Relaxed structures from a DFT study of interstitial Cu at the Al core of the perfect 60° dislocation in AlAs (F-43m)

They can include metastable forms and reference structures, such as a clean host or a free molecule. Learned potentials proposed many of the starting structures, and made any amorphous part.

The defect in the dipole's cell (Al288As288Cu, charge +1), relaxed in r2SCAN:
577
Lattice="18.933 -19.7561 -0.9002 22.6942 19.7561 0.4501 0 0 16.0645" pbc="T T T"
As 24.824 -0.426 -0.273
As 23.019 -3.71 -0.023
Al 18.323 -2.872 -0.028
Al 25.309 -2.846 0.023
As 20.878 -6.994 0.148
Al 23.182 -6.175 0.127
As 16.086 -3.748 0.068
As 20.667 -16.875 0.215
Al 23.04 -16.042 0.21
As 23.204 -13.571 0.232
Al 25.563 -12.782 0.242
As 25.618 -10.284 0.216
Al 20.938 -9.458 0.215
As 27.975 -6.924 0.184
Al 16.263 -6.19 0.22
Al 30.31 -5.993 0.243
As 30.361 -3.426 0.152
Al 16.14 -16.052 0.274
As 16.29 -13.597 0.332
Al 18.595 -12.75 0.267
As 18.634 -10.291 0.266
Al 27.957 -9.452 0.253
Al 14.069 -9.488 0.392
As 14.007 -7.062 0.398
Al 11.622 -3.011 0.429
As 11.115 -0.631 0.356
As 11.782 -10.304 0.518
Al 32.91 -2.75 0.459
Al 9.46 -6.377 0.628
As 40.482 -0.438 0.618
As 7.14 -7.061 0.737
As 33.58 -0.358 0.713
Al 35.979 0.44 0.652
As 9.449 -3.994 0.758
As 36.525 2.857 0.789
Al 5.165 -2.844 0.892
Al 34.49 7.043 0.907
Al 32.19 3.95 0.955
As 32.171 6.347 1.009
As 5.744 -0.429 1.087
Al 8.183 0.337 1.083
Al 1.225 0.445 1.058
As 8.854 2.756 1.133
As 29.927 3.115 1.066
Al 29.845 10.285 1.113
Al 11.355 3.455 1.245
As 11.331 6.007 1.229
Al 27.582 7.083 1.178
As 13.674 9.455 1.239
As 27.543 9.504 1.204
As 25.328 6.189 1.298
Al 13.662 6.93 1.294
As 20.682 9.448 1.33
Al 16.023 10.273 1.308
Al 22.99 10.291 1.301
As 23.047 12.749 1.334
As 16.091 12.761 1.315
Al 25.355 13.608 1.292
As 16.246 2.844 1.42
Al 18.554 3.687 1.45
Al 25.457 3.747 1.357
As 18.41 6.154 1.364
Al 20.719 6.986 1.356
Al 18.455 13.566 1.354
As 18.666 16.031 1.422
As 25.537 16.062 1.376
Al 21.044 16.885 1.423
As 14.412 -0.527 1.522
As 23.216 2.861 1.454
Al 16.652 0.392 1.624
As 21.356 -0.438 1.709
As 28.268 -0.362 1.729
Al 23.614 0.427 1.699
As 19.516 -3.715 2
As 26.625 -3.656 2.036
Al 21.791 -2.874 1.962
Al 30.256 0.927 2.015
As 24.399 -6.98 2.143
Al 19.699 -6.17 2.149
Al 14.912 -2.914 2.057
Al 28.967 -2.754 2.091
Al 19.554 -16.037 2.23
Al 22.053 -12.746 2.241
As 22.106 -10.275 2.224
Al 24.433 -9.461 2.215
As 17.421 -7.013 2.227
Al 26.722 -6.141 2.168
As 17.221 -16.903 2.269
As 19.726 -13.576 2.267
As 29.124 -10.327 2.271
Al 17.49 -9.463 2.279
As 31.482 -6.888 2.273
Al 15.194 -12.741 2.354
As 15.205 -10.304 2.385
Al 12.861 -6.265 2.423
Al 33.867 -6.137 2.415
As 12.736 -3.848 2.418
Al 10.632 -9.533 2.547
As 34.036 -3.655 2.468
Al 36.478 -2.865 2.529
As 10.603 -7.132 2.611
As 37.03 -0.442 2.648
Al 39.408 0.423 2.633
Al 6.052 -6.216 2.767
Al 8.445 -3.106 2.803
Al 32.658 0.7 2.763
Al 35.522 3.786 2.816
As 6.132 -3.783 2.877
As 33.228 3.066 2.935
As 35.593 6.211 2.895
Al 31.033 7.11 3.038
As 9.013 -0.733 3.107
As 2.298 -0.411 3.061
Al 4.678 0.439 3.092
As 5.243 2.87 3.115
Al 7.676 3.624 3.138
Al 28.777 3.91 3.102
As 30.997 9.516 3.1
As 7.787 6.119 3.155
As 28.741 6.316 3.168
Al 10.159 6.897 3.218
Al 12.508 10.331 3.229
Al 26.413 10.316 3.228
As 12.661 2.73 3.283
As 14.883 6.13 3.322
Al 24.173 7.012 3.311
As 17.193 9.446 3.323
As 24.127 9.461 3.301
Al 19.525 10.27 3.339
As 26.442 12.753 3.284
Al 13.127 0.264 3.43
As 26.609 2.909 3.366
Al 14.986 3.642 3.391
Al 22.043 3.707 3.449
As 21.89 6.162 3.367
Al 17.214 6.967 3.361
As 19.594 12.737 3.359
Al 21.926 13.579 3.352
As 22.135 16.038 3.422
Al 24.474 16.915 3.399
As 19.765 2.861 3.479
As 17.88 -0.44 3.676
As 24.821 -0.43 3.744
Al 20.146 0.415 3.679
Al 27.044 0.5 3.689
As 23.02 -3.707 3.997
Al 18.326 -2.872 3.986
Al 25.321 -2.861 3.996
Al 23.185 -6.172 4.135
As 16.088 -3.747 4.084
As 20.666 -16.875 4.23
Al 23.04 -16.042 4.225
As 23.204 -13.571 4.248
As 25.62 -10.283 4.229
Al 20.938 -9.458 4.229
As 20.88 -6.993 4.163
As 27.972 -6.921 4.192
Al 16.263 -6.19 4.235
As 30.359 -3.424 4.161
Al 16.139 -16.052 4.29
As 16.29 -13.597 4.348
Al 18.594 -12.75 4.282
Al 25.563 -12.779 4.256
As 18.634 -10.291 4.282
Al 27.96 -9.447 4.261
Al 30.308 -5.992 4.252
Al 14.069 -9.488 4.407
As 14.007 -7.062 4.414
Al 11.621 -3.011 4.445
As 11.115 -0.63 4.372
As 11.782 -10.304 4.534
Al 32.905 -2.757 4.467
Al 9.46 -6.377 4.644
As 40.48 -0.438 4.632
As 33.581 -0.363 4.727
Al 35.976 0.438 4.666
As 7.14 -7.061 4.753
As 9.448 -3.994 4.774
As 36.524 2.856 4.804
Al 5.166 -2.844 4.908
Al 34.49 7.042 4.922
Al 32.19 3.95 4.97
As 32.171 6.347 5.025
As 5.745 -0.429 5.103
Al 8.184 0.337 5.099
Al 1.223 0.445 5.074
As 8.854 2.756 5.149
As 29.927 3.116 5.081
Al 29.845 10.285 5.129
As 11.33 6.009 5.242
Al 27.582 7.083 5.194
As 27.543 9.504 5.221
Al 11.355 3.457 5.26
As 25.328 6.19 5.314
Al 13.66 6.931 5.309
As 20.682 9.448 5.345
As 13.672 9.456 5.254
Al 16.02 10.275 5.323
Al 22.99 10.291 5.317
As 23.048 12.748 5.35
As 16.088 12.764 5.328
Al 25.355 13.608 5.308
As 16.246 2.844 5.436
Al 25.456 3.747 5.371
As 18.41 6.154 5.38
Al 20.719 6.985 5.372
Al 18.451 13.568 5.369
As 18.658 16.033 5.432
As 25.538 16.061 5.392
Al 21.037 16.885 5.437
As 14.412 -0.527 5.537
As 23.215 2.864 5.47
Al 18.554 3.687 5.465
Al 16.652 0.392 5.639
As 21.354 -0.437 5.726
As 28.266 -0.363 5.74
Al 23.61 0.431 5.705
As 19.514 -3.715 6.017
As 26.625 -3.657 6.045
Al 21.788 -2.873 5.971
Al 30.258 0.924 6.019
Al 14.912 -2.914 6.072
Al 28.966 -2.755 6.096
Al 19.554 -16.037 6.246
As 22.106 -10.276 6.239
Al 24.433 -9.461 6.226
As 17.421 -7.013 6.243
As 24.399 -6.98 6.156
Al 19.699 -6.17 6.162
Al 26.722 -6.142 6.174
As 17.221 -16.903 6.285
As 19.726 -13.576 6.283
Al 22.053 -12.746 6.256
As 29.124 -10.327 6.284
Al 17.49 -9.463 6.294
As 31.481 -6.888 6.286
Al 15.193 -12.742 6.369
As 15.205 -10.304 6.401
Al 12.861 -6.265 6.439
Al 33.866 -6.137 6.43
As 12.736 -3.848 6.434
As 34.035 -3.655 6.482
Al 36.476 -2.865 6.543
Al 10.632 -9.534 6.563
As 10.603 -7.132 6.627
Al 39.408 0.423 6.648
As 37.03 -0.442 6.663
Al 6.052 -6.216 6.783
Al 8.445 -3.106 6.82
Al 32.659 0.699 6.772
Al 35.522 3.786 6.83
As 6.133 -3.783 6.893
As 35.593 6.21 6.911
As 33.228 3.065 6.951
As 9.013 -0.733 7.123
As 2.298 -0.411 7.076
Al 4.678 0.439 7.107
As 5.243 2.87 7.131
Al 28.777 3.909 7.117
Al 31.033 7.11 7.054
As 30.997 9.515 7.116
Al 7.676 3.624 7.153
As 7.787 6.119 7.17
As 28.741 6.315 7.184
Al 10.159 6.897 7.232
Al 12.508 10.331 7.243
Al 26.413 10.316 7.244
As 12.661 2.73 7.299
As 14.883 6.13 7.337
Al 24.173 7.012 7.327
As 17.193 9.446 7.337
As 24.127 9.461 7.317
As 26.442 12.753 7.3
Al 13.127 0.263 7.445
As 26.608 2.911 7.382
Al 14.986 3.641 7.407
As 21.89 6.162 7.383
Al 17.214 6.967 7.376
Al 19.525 10.27 7.354
As 19.594 12.737 7.373
Al 21.925 13.579 7.367
As 22.133 16.038 7.434
Al 24.473 16.915 7.413
As 19.764 2.862 7.495
Al 22.042 3.708 7.465
As 17.879 -0.44 7.692
Al 20.144 0.416 7.694
Al 27.044 0.503 7.696
As 24.818 -0.419 7.758
As 23.014 -3.71 8.016
Al 18.322 -2.872 8.001
Al 25.3 -2.846 7.963
Al 23.182 -6.177 8.144
As 16.085 -3.748 8.099
As 20.667 -16.875 8.246
Al 23.04 -16.043 8.24
As 25.618 -10.284 8.243
Al 20.937 -9.459 8.244
As 20.878 -6.994 8.178
As 27.975 -6.925 8.202
As 30.359 -3.427 8.17
Al 16.14 -16.052 8.305
As 23.204 -13.571 8.263
Al 18.594 -12.75 8.298
Al 25.563 -12.782 8.271
As 18.633 -10.292 8.298
Al 27.957 -9.452 8.271
Al 16.263 -6.191 8.251
Al 30.31 -5.993 8.262
As 16.29 -13.597 8.364
Al 14.069 -9.489 8.423
As 14.007 -7.062 8.43
As 11.116 -0.631 8.388
Al 11.622 -3.011 8.461
Al 32.906 -2.75 8.477
As 11.781 -10.305 8.55
As 40.482 -0.438 8.647
Al 9.46 -6.377 8.661
As 33.582 -0.36 8.741
Al 35.98 0.439 8.68
As 7.14 -7.061 8.769
As 9.449 -3.994 8.79
As 36.525 2.856 8.82
Al 5.165 -2.844 8.924
Al 34.49 7.042 8.938
Al 32.189 3.948 8.986
As 32.17 6.345 9.042
As 5.744 -0.429 9.119
Al 8.184 0.337 9.115
Al 1.225 0.445 9.089
As 29.925 3.113 9.099
Al 29.845 10.285 9.145
As 8.854 2.756 9.164
Al 27.582 7.083 9.21
As 27.543 9.503 9.237
Al 11.356 3.455 9.276
As 11.331 6.007 9.256
As 25.328 6.189 9.33
Al 13.662 6.929 9.325
As 13.674 9.454 9.268
Al 16.023 10.273 9.338
Al 22.99 10.291 9.333
As 16.09 12.762 9.342
Al 25.355 13.608 9.324
Al 25.456 3.746 9.387
As 18.41 6.154 9.396
Al 20.719 6.986 9.388
As 20.682 9.448 9.361
As 23.047 12.749 9.365
Al 18.454 13.566 9.385
As 18.662 16.031 9.443
As 25.536 16.062 9.407
As 16.246 2.844 9.452
As 23.214 2.864 9.486
Al 18.554 3.687 9.481
Al 21.041 16.885 9.451
As 14.411 -0.527 9.553
As 21.35 -0.436 9.742
Al 16.652 0.392 9.656
Al 23.606 0.431 9.726
As 28.257 -0.357 9.759
As 19.509 -3.715 10.032
Al 21.78 -2.871 9.99
Al 30.256 0.921 10.039
As 26.603 -3.67 10.077
Al 14.912 -2.914 10.088
Al 28.971 -2.733 10.086
Al 24.429 -9.468 10.238
As 24.382 -6.987 10.175
Al 19.698 -6.17 10.178
Al 26.7 -6.171 10.165
As 17.222 -16.902 10.301
Al 19.555 -16.037 10.261
As 19.725 -13.577 10.299
Al 22.053 -12.748 10.271
As 22.103 -10.278 10.255
As 29.13 -10.33 10.291
Al 17.49 -9.463 10.311
As 17.42 -7.014 10.259
As 31.484 -6.89 10.294
Al 15.193 -12.742 10.385
As 15.204 -10.304 10.417
Al 33.874 -6.146 10.447
As 12.736 -3.848 10.45
Al 12.861 -6.266 10.455
As 34.048 -3.661 10.483
Al 10.632 -9.534 10.579
As 10.602 -7.133 10.643
Al 36.495 -2.863 10.557
As 37.035 -0.44 10.677
Al 39.413 0.424 10.663
Al 6.052 -6.216 10.799
Al 8.445 -3.106 10.836
Al 32.661 0.698 10.784
Al 35.521 3.786 10.846
As 6.132 -3.782 10.909
As 35.592 6.21 10.927
As 33.227 3.064 10.967
As 9.013 -0.733 11.139
As 2.297 -0.411 11.092
Al 4.678 0.439 11.123
As 5.243 2.87 11.147
Al 28.776 3.909 11.134
Al 31.033 7.11 11.07
As 30.997 9.515 11.132
Al 7.676 3.622 11.169
As 7.787 6.118 11.186
As 28.74 6.315 11.2
Al 10.161 6.887 11.248
As 12.661 2.729 11.315
Al 24.173 7.012 11.343
As 24.127 9.461 11.333
Al 12.516 10.326 11.26
Al 26.413 10.316 11.26
As 26.442 12.753 11.316
As 26.607 2.909 11.399
Al 14.986 3.64 11.423
As 14.883 6.129 11.353
As 21.89 6.162 11.4
Al 17.214 6.966 11.393
As 17.194 9.445 11.354
Al 19.526 10.269 11.37
As 19.595 12.737 11.389
Al 21.927 13.58 11.383
Al 24.473 16.915 11.43
Al 13.127 0.263 11.462
As 19.764 2.862 11.512
Al 22.042 3.707 11.483
As 22.134 16.038 11.451
As 17.879 -0.44 11.709
Al 20.143 0.417 11.712
Al 27.04 0.501 11.723
As 24.814 -0.42 11.776
As 22.998 -3.713 12.03
Al 18.323 -2.872 12.019
Al 25.28 -2.846 12.029
Cu 28.097 -4.429 12.103
As 16.086 -3.748 12.116
As 20.874 -6.996 12.196
As 27.956 -6.94 12.23
Al 23.176 -6.175 12.169
As 30.37 -3.395 12.182
As 20.667 -16.875 12.262
Al 16.144 -16.049 12.322
Al 23.041 -16.043 12.257
As 23.203 -13.571 12.28
Al 18.595 -12.75 12.314
Al 25.563 -12.788 12.289
As 18.633 -10.291 12.314
As 25.611 -10.284 12.262
Al 20.937 -9.46 12.262
Al 27.965 -9.525 12.293
Al 16.263 -6.191 12.267
Al 30.347 -6.013 12.286
As 16.291 -13.595 12.38
Al 14.069 -9.488 12.44
As 14.007 -7.062 12.447
As 11.115 -0.631 12.404
Al 11.621 -3.011 12.477
Al 33.043 -2.735 12.513
As 11.781 -10.304 12.566
Al 9.46 -6.377 12.677
As 40.481 -0.437 12.665
Al 35.999 0.448 12.699
As 7.14 -7.061 12.785
As 9.448 -3.994 12.807
As 33.597 -0.337 12.76
As 36.528 2.863 12.837
Al 5.165 -2.844 12.94
Al 32.188 3.949 13.002
Al 34.49 7.042 12.954
As 5.744 -0.429 13.135
Al 8.183 0.336 13.132
Al 1.225 0.445 13.106
As 29.924 3.116 13.115
As 32.17 6.346 13.057
As 8.854 2.755 13.181
Al 27.582 7.083 13.226
Al 29.845 10.285 13.161
Al 11.356 3.454 13.293
As 11.331 6.006 13.275
As 25.328 6.189 13.346
Al 13.662 6.927 13.342
As 13.676 9.453 13.286
As 27.543 9.503 13.253
Al 22.99 10.291 13.349
Al 25.355 13.608 13.34
Al 25.456 3.746 13.406
As 18.41 6.154 13.412
Al 20.719 6.985 13.405
As 20.682 9.448 13.377
Al 16.025 10.271 13.356
As 23.048 12.749 13.382
As 16.093 12.761 13.36
Al 18.457 13.567 13.401
As 25.537 16.062 13.424
As 16.246 2.844 13.469
As 23.215 2.863 13.504
Al 18.554 3.687 13.498
As 18.663 16.032 13.464
Al 21.043 16.885 13.469
As 14.411 -0.527 13.57
Al 16.652 0.391 13.673
Al 23.608 0.43 13.747
As 21.352 -0.436 13.759
As 28.262 -0.359 13.777
Al 21.782 -2.872 14.011
Al 30.259 0.923 14.048
As 19.51 -3.715 14.051
As 26.611 -3.658 14.079
Al 14.912 -2.914 14.105
As 24.384 -6.985 14.191
Al 19.698 -6.17 14.198
Al 26.702 -6.164 14.244
Al 28.987 -2.728 14.161
As 17.223 -16.902 14.318
Al 19.555 -16.037 14.279
As 19.726 -13.576 14.316
Al 22.053 -12.747 14.29
As 22.104 -10.277 14.272
As 29.129 -10.329 14.328
Al 17.49 -9.463 14.327
Al 24.43 -9.467 14.268
As 17.42 -7.014 14.276
As 31.485 -6.888 14.329
Al 15.193 -12.741 14.402
As 15.204 -10.304 14.434
Al 12.861 -6.265 14.471
Al 33.877 -6.147 14.464
As 12.736 -3.848 14.466
As 34.06 -3.665 14.54
Al 10.632 -9.534 14.595
Al 36.501 -2.864 14.583
As 10.603 -7.132 14.66
As 37.035 -0.439 14.699
Al 39.413 0.424 14.683
Al 6.052 -6.216 14.816
Al 32.657 0.702 14.813
As 6.132 -3.782 14.925
Al 8.445 -3.106 14.852
Al 35.522 3.787 14.865
As 35.593 6.211 14.943
As 33.228 3.067 14.983
As 2.297 -0.411 15.109
Al 4.678 0.439 15.14
Al 31.033 7.11 15.087
As 30.997 9.516 15.148
As 9.012 -0.733 15.155
As 5.243 2.87 15.164
Al 7.676 3.622 15.186
Al 28.777 3.91 15.153
As 7.787 6.118 15.204
As 28.741 6.316 15.217
As 12.661 2.729 15.332
Al 10.161 6.887 15.267
As 24.127 9.461 15.349
Al 12.515 10.326 15.276
Al 26.413 10.316 15.277
As 26.442 12.753 15.332
As 26.608 2.909 15.416
Al 14.986 3.64 15.44
As 14.883 6.129 15.37
As 21.89 6.162 15.416
Al 17.214 6.966 15.409
Al 24.173 7.012 15.359
As 17.194 9.445 15.372
Al 19.526 10.269 15.387
As 19.595 12.737 15.407
Al 21.927 13.58 15.4
Al 24.473 16.915 15.446
Al 13.127 0.263 15.479
As 19.764 2.861 15.528
Al 22.043 3.707 15.5
As 22.134 16.038 15.468
As 17.879 -0.44 15.726
Al 20.145 0.416 15.73
Al 27.049 0.503 15.746
